Simulation summary

According to r2SCAN, ordered AlP<sub>0.2</sub>As<sub>0.8</sub> (space group Imm2, orthorhombic) has an E<sub>f</sub> of -0.65 eV per atom. At the PBEsol level, MoP (space group P63/mmc) shows an E<sub>f</sub> of -0.71 eV per atom. According to PBEsol, the Au-Ni-Sn compound AuNi<sub>2</sub>Sn<sub>3</sub> (space group P6<sub>3</sub>/mmc, hexagonal) has an E<sub>f</sub> of -0.29 eV per atom. At the PET-OMat-S (machine-learned potential) level, the Zr-Ni-Au compound Zr<sub>2</sub>NiAu (space group Pmc2<sub>1</sub>, orthorhombic) shows an E<sub>f</sub> of -0.49 eV per atom. According to MACE-MPA-0 (machine-learned potential), Pt5Ni7 (space group P2) has an E<sub>f</sub> of -0.06 eV per atom. At the vdW-DF2 level, the Ga-Ag compound GaAg<sub>3</sub> (space group P6<sub>3</sub>/mmc, hexagonal) shows an E<sub>f</sub> of 0.05 eV per atom. At the r2SCAN level, KRb2Ag3O6 (space group C2/m, No. 12) (C2/m configuration, 67% heteroatomic pairs) shows an E<sub>f</sub> of -0.79 eV per atom. According to GAM, Mo2B (space group P-31m) has an E<sub>f</sub> of -0.07 eV per atom. In experiments on Mo2B (tetragonal, I4/mcm), the formation enthalpy is -106.8 kJ/mol. According to PBEsol, ordered Cs<sub>0.5</sub>Li<sub>0.5</sub>O (space group C2/c, monoclinic) has an E<sub>f</sub> of -1.24 eV per atom. At the SevenNet-0 (machine-learned potential) level, TiV3In2B2 (space group P3m1) shows an E<sub>f</sub> of -0.31 eV per atom. According to SCAN, CaAgSb (space group P-6m2) (remark: doubtful: it includes the strain energy of another functional's geometry) has an E<sub>f</sub> of -0.74 eV per atom. According to r2SCAN, MgCoIr2B (space group P4/mmm) has an E<sub>f</sub> of -0.21 eV per atom. At the HSE06 level, the Ta-Ir-Cu-Al compound TaIrCuAl<sub>5</sub> (space group P3m1, trigonal) (remark: doubtful: it includes the strain energy of another functional's geometry) shows an E<sub>f</sub> of -0.39 eV per atom. According to HSE06, Al<sub>4</sub>BSb<sub>5</sub> (space group I-4m2, tetragonal) has an E<sub>f</sub> of -0.05 eV per atom. At the rev-vdW-DF2 level, SnW<sub>3</sub>S<sub>3</sub>Se<sub>5</sub> (space group P3m1, trigonal) shows an E<sub>f</sub> of -0.48 eV per atom. According to MACE-MPA-0 (machine-learned potential), FeRh4ZnCd2 (space group P4/mmm) (remark: not the ground state) has an E<sub>f</sub> of -0.10 eV per atom. At the PBEsol level, FeCo4Si2 (space group R-3m) shows an E<sub>f</sub> of -0.36 eV per atom. According to r2SCAN, Pb3SeTe2 (space group P-3m1) (remark: doubtful: it includes the strain energy of another functional's geometry) has an E<sub>f</sub> of -0.56 eV per atom. At the r²SCAN+rVV10 level, Hf4TiSe5Te5 (space group P3m1) shows an E<sub>f</sub> of -1.21 eV per atom. According to BLYP, Ag<sub>2</sub>NiGeSe<sub>4</sub> (space group I-4, tetragonal) (FM ordering) (remark: doubtful: it includes the strain energy of another functional's geometry) has an E<sub>f</sub> of -0.15 eV per atom. At the LDA level, YLuO<sub>3</sub> (yttrium lutetium oxide) (space group R-3c, rhombohedral) (remark: doubtful: it includes the strain energy of another functional's geometry) shows an E<sub>f</sub> of -3.71 eV per atom. At the r2SCAN level, the La-Pd-Ga compound LaPdGa<sub>2</sub> (space group Cmcm, orthorhombic) shows an E<sub>f</sub> of -0.86 eV per atom. At the r2SCAN level, Ba<sub>3</sub>TaTi<sub>2</sub>O<sub>9</sub> (barium tantalum titanium oxide) (space group P-3m1, trigonal) shows an E<sub>f</sub> of -3.41 eV per atom. At the BEEF-vdW level, Ag2AuSbTe4 (space group I-42m) shows an E<sub>f</sub> of -0.01 eV per atom.